Computed values

Within HSE06, SrPt2Hg3 [P6/mmm] (+2.25% shear strain between [0001] and [11-20]) is found to have a minimum optical phonon frequency ω_min at the Γ point (imaginary modes negative) of 28.55 1/cm.
Within HISS, GeMo2 [I4/mmm] is found to have a volume per atom of 15 Å^3/atom.